PBE+D3 predicts that the (11-20) surface of wurtzite GaAs (space group P63mc) (12.0 Å film) (remark: doubtful: it includes the strain energy of another functional's geometry) has a surface formation energy of 0.69 J/m2. In experiments on GaAs (F-43m), the surface energy is 0.73 J/m² (single crystal, (110) face, indentation bend fracture).